crystal  system  functional  remark  E_th (thermochemical, 0 K) [eV]
the gas-phase dissociative electron attachment e⁻ + CF3SH → CF2SH⁻ + F  parent molecule: trifluoromethanethiol  B2GP-PLYP-D3(BJ)//ωB97X-D3(BJ)  not checked against measurements  3.65
the gas-phase dissociative ionization e⁻ + IO2 → IO⁺ + O + 2 e⁻  -  B2GP-PLYP-D3(BJ)//ωB97X-D3(BJ)  not checked against measurements  12.09
the gas-phase dissociative electron attachment e⁻ + W(CO)3(N2) → W(CO)3⁻ + N2  -  ωB97M-V//ωB97X-D3(BJ)  not checked against measurements  -0.72
gas-phase dissociative ionization e⁻ + AlCl2(NHMe) → AlCl(NHMe)⁺ + Cl + 2 e⁻  -  ωB97M-V//ωB97X-D3(BJ)  not checked against measurements  12.25
gas-phase dissociative electron attachment e⁻ + SH(NEt2) → S(NEt2) + H⁻  -  ωB97M-V//ωB97X-D3(BJ)  not checked against measurements  2.13
H⁻ + GeH2Cl⁺ ion-pair channel of gas-phase GeH3Cl under electron impact  -  PBE0-D3(BJ)//ωB97X-D3(BJ)  not checked against measurements  10.81
the gas-phase dissociative ionization e⁻ + LuOCl → LuO + Cl⁺ + 2 e⁻  -  B2GP-PLYP-D3(BJ)//ωB97X-D3(BJ)  not checked against measurements  17.24
gas-phase dissociative ionization e⁻ + RhMe(CO)2 → Rh(CO)2 + CH3⁺ + 2 e⁻  -  r²SCAN-D4//ωB97X-D3(BJ)  not checked against measurements  12.34
gas-phase dissociative ionization e⁻ + Si(OMe)2(OEt) → Si(OMe)2 + OEt⁺ (rearranged) + 2 e⁻  -  r²SCAN-D4//ωB97X-D3(BJ)  not checked against measurements  9.30
dissociative electron attachment to gas-phase MoOCl(OH) yielding MoO(OH)⁻ + Cl  -  r²SCAN-D4//ωB97X-D3(BJ)  not checked against measurements  3.59
gas-phase electron-impact dissociative ionization e + MgCl(NCO) → Mg(NCO)⁺ + Cl + 2e  -  PBE0-D3(BJ)//ωB97X-D3(BJ)  not checked against measurements  12.52
dissociative electron capture by gaseous AsO2I to give AsO2 + I⁻  -  PBE0-D3(BJ)//ωB97X-D3(BJ)  not checked against measurements  -1.37
W(OH) + Cl⁺ + 2e⁻ channel in the electron ionization of gas-phase WCl(OH)  -  ωB97M-V//ωB97X-D3(BJ)  not checked against measurements; a ground state's spin is unsure  17.90
the gas-phase dissociative electron attachment e⁻ + AsH(OH) → AsH + OH⁻  -  r²SCAN-D4//ωB97X-D3(BJ)  not checked against measurements  1.62
gas-phase electron-impact dissociative ionization Pd(CO)3 + e⁻ → CO⁺ + Pd(CO)2 + 2e⁻  -  ωB97M-V//ωB97X-D3(BJ)  not checked against measurements  14.85
gas-phase ion-pair formation e⁻ + Sn(SMe)4 → Sn(SMe)3⁺ + SMe⁻ + e⁻  -  B2GP-PLYP-D3(BJ)//ωB97X-D3(BJ)  not checked against measurements  7.58
gas-phase dissociative ionization e⁻ + Rh(Me-amd)(CO)2 → Rh(Me-amd)(CO)⁺ + CO + 2 e⁻  Me-amd: N,N'-dimethylacetamidinato  ωB97M-V//ωB97X-D3(BJ)  not checked against measurements  8.84
the gas-phase ion-pair formation e⁻ + PhCHO → Ph⁻ + HCO⁺ + e⁻  parent molecule: benzaldehyde  r²SCAN-D4//ωB97X-D3(BJ)  not checked against measurements  11.58
gas-phase dissociative ionization e⁻ + GaMe2I → GaMe2⁺ + I + 2 e⁻  -  ωB97M-V//ωB97X-D3(BJ)  not checked against measurements  9.24
gas-phase dissociative ionization e⁻ + CuCp(SMe2) → CuCp⁺ + Me2S + 2 e⁻  -  r²SCAN-D4//ωB97X-D3(BJ)  not checked against measurements  9.31
gas-phase dipolar dissociation e⁻ + CrCl → Cr⁺ + Cl⁻ + e⁻  -  CCSD(T)//ωB97X-D3(BJ)  not checked against measurements  7.14
gas-phase dissociative ionization e⁻ + GeHMe → GeH + CH3⁺ + 2 e⁻  -  PBE0-D3(BJ)//ωB97X-D3(BJ)  not checked against measurements  12.64
MoF2 + O⁺ + 2e⁻ channel in the electron ionization of gas-phase MoOF2  -  PBE0-D3(BJ)//ωB97X-D3(BJ)  not checked against measurements  20.38
gas-phase electron-impact dissociative ionization e + MoO2H → MoO2⁺ + H + 2e  -  B2GP-PLYP-D3(BJ)//ωB97X-D3(BJ)  not checked against measurements; spin-contaminated  11.62